Simulation summary

B-Ta2O5 (space group C2/c), Pd on Ta's site; r2SCAN (remark: this charge state isn't settled); Bader charge of the Pd atom (defect charge -3): 1.21 e; Bader charge of the Pd atom (defect charge -5): 0.39 e